Calculated properties

Ba8Ca (I4/mmm), (100) surface, 6.4 Å film by vdW-DF-cx -> density of states within about 0.2 eV of the Fermi level 1.598 states/eV per atom